With PET-OMat-S (machine-learned potential), we obtain for a zinc atom occupying a bismuth lattice site in BiSbSnTe4 [#160] (1 out of 4) (remark: doubtful: it includes the strain energy of another functional's geometry) an energy of substitution of 0.1 eV.

With vdW-DF2, we obtain for monoclinic P2W(100) (7.4 Å thick layer) (remark: doubtful: it includes the strain energy of another functional's geometry) a surface formation energy of 1.2 J/m².

With rev-vdW-DF2, we obtain for a mercury atom occupying an indium lattice site (site 2 of 3) in a sheet of AlIn3Se4 (1 out of 9) (remark: doubtful) a vacuum work function of 5.6 eV.

Calculations on CaNiP2Zn [#119] with PBE+rVV10L yield a DOS within ~0.2 eV of E_F of 0.451 states/eV per atom.

With GGA-PBE, we obtain for a lead atom occupying a mercury lattice site in CCu3Hg [#166] (1 out of 7) an a of 5.689 Å, a c lattice constant of 6.987 Å, an average distance from the dopant site to its 12 nearest neighbors of 2.937 Å and a relative variation of the volume per atom of 1.357 %.

Calculations on an oxygen atom occupying a nitrogen lattice site (site 2 of 3) in Al5GaN6 [#157] (1 out of 18) with SevenNet-0+D3(BJ) (machine-learned potential) yield an energy of substitution of -2.2 eV.

With r²SCAN, we obtain for α-PtTi(100) (11.6 Å thick layer) (remark: doubtful: it includes the strain energy of another functional's geometry) a surface formation energy of 2.0 J/m².

Calculations on neutral phosphorus on the aluminum site (next to 1 As and 3 Sb) in Al6As2PSb3 [#157] (calculated in a cell of 36 atoms) with LAK yield a highest spin moment of any atom of 0.000 Bohr magnetons.

Calculations on neutral silicon on the tin site in Si3Sn [#156] (calculated in a cell of 36 atoms) with HSE yield a computed largest eigenvalue gap in the neighborhood of the Fermi level of 0.812 eV and a computed E_gap (HOMO-LUMO) of 0.812 eV.

Calculations on a neutral lithium monovacancy (site 2 of 2) in Li3Sb [#221] (calculated in a cell of 32 atoms) with r²SCAN yield a DOS within ~0.4 eV of E_F of 0.377 states/eV per atom.

Calculations on Pb3Cd2S3Te2 [R3m] with PET-OMAD-S (machine-learned potential) yield a bulk modulus B_0 of 56 GPa.

Calculations on CuOTeY(11-20) [#156] (6.0 Å thick layer) with GGA-PBE yield an average nearest-neighbor distance of 2.236 Å, a z_max − z_min of the slab's atomic positions of 5.244 Å and a minimum interatomic distance of 2.024 Å.

With GGA-PBE, we obtain for CdMgSeTe3Zn2 [#6] a hole effective mass m_h* harmonically averaged over directions of 0.494 mₑ, a G_H of 17.31 GPa, a Hill-averaged Young's modulus of 45.54 GPa, a maximum zone-centre phonon frequency ω_max of the modelled cell of 275.7 cm^-1 and a ΔH_mix relative to Cd2Zn2SeTe3 (Pmm2) and Mg2Zn2SeTe3 (Pmm2) of 0.408 meV atom⁻¹.

With PBE+D3, we obtain for B1 MgO(110) (17.9 Å thick layer) an IP of 4.6 eV. When MgO (Fm-3m) is measured, the ionisation energy is 6.7 eV (MIES).

With DFT-LDA, we obtain for BO2PS2 [#5] a computed bandgap energy of 2.3 eV.

With DFT-LDA, we obtain for CHf2N(10-10) [#166] (5.5 Å thick layer) a vacuum work function of 4.2 eV.

Calculations on a neutral N vacancy in Ti2CN [R-3m] (32-atom cell, from the pure elements) with r²SCAN yield a formation energy of 3.2 eV.

Calculations on Al4NiTi(010) [#38] (7.8 Å thick layer) with DFT-LDA yield a DOS within ~0.2 eV of E_F of 0.603 states/eV per atom.

Calculations on hexagonal antiperovskite Ba3NSb(11-20) (15.2 Å thick layer) with PET-OMat-S (machine-learned potential) yield a surface formation energy of 0.3 J/m².

Calculations on Al2CO(11-20) [#160] (4.8 Å thick layer) with GGA-PBE (remark: doubtful: it includes the strain energy of another functional's geometry) yield a surface formation energy of 1.5 J/m².

With GGA-PBEsol, we obtain for the (001) surface of SrSi2 [P4332] (9.7 Å film) a surface formation energy of 1.0 J/m².

Calculations on LiNaO6Ta2 [#146] with HSE06@PBE yield a computed bandgap energy of 6.5 eV.

Calculations on a tin atom occupying a niobium lattice site in N3NbTi2 [#139] (1 out of 5) with r²SCAN yield an energy of substitution of 5.1 eV.

Calculations on a phosphorus atom occupying a sulfur lattice site in rock salt CaS [#225] (x_P = 12.5%) with DFT-LDA yield a cell spin magnetic moment of 0.906 Bohr magnetons and a highest spin moment of any atom of 0.253 Bohr magnetons.

With r²SCAN+D3(BJ), we obtain for a sheet of Sb2SeTe2 [R3m] (1 layer) an enthalpy of formation of -0.1 eV atom⁻¹.

With RPBE, we obtain for the (100) surface of NaAlSi [P4/nmm] (12.3 Å film) a vacuum work function of 3.3 eV.

Calculations on AsAu6PS6 [#146] with PET-MAD-S 1.6 (machine-learned potential) yield a v_t (polycrystal) of 1.064 km s⁻¹ and an elastic Debye temperature θ_D of 127.2 K.

Calculations on chalcopyrite As2GeMg(110) (4.2 Å thick layer) with HSE yield an IP of 5.8 eV.

Calculations on matlockite-type BrFSr(100) (6.3 Å thick layer) with GGA-PBE yield a surface formation energy of 0.5 J/m².

With MACE-MPA-0 (machine-learned potential), we obtain for a tantalum atom occupying a tungsten lattice site in Al4W [#87] (1 out of 5) an energy of substitution of -0.3 eV.

Calculations on a scandium atom occupying a niobium lattice site in NbO4Zr [#115] (1-in-4 doping, with -2.4% equibiaxial strain parallel to (001)) with GGA-PBEsol (remark: doubtful) yield a DOS within ~0.4 eV of E_F of 0.338 states/eV per atom.

With GFN1-xTB (tight binding), we obtain for AlAs2Ga [#123] a G_H of 27.34 GPa, a Hill-averaged Young's modulus of 73.50 GPa and a ΔH_mix relative to AlAs (Fm-3m) and GaAs (Fm-3m) of -15.84 meV atom⁻¹.